At the TASK level, an H atom in an interstitial position near the boundary between orthorhombic Hf0.5Zr0.5O2(100) and amorphous SiO2 (4.1 Å into the orthorhombic Hf0.5Zr0.5O2 from interface 2, bonded to 1 O at charge +1, bonded to 1 Hf + 2 Zr at charge -1) (remark: one site in one model; its depth differs with its charge; the same calculation in HSE06 missed its lab check) shows a transition level above valence band of orthorhombic Hf0.5Zr0.5O2 (+1/-1) of 3.66 eV.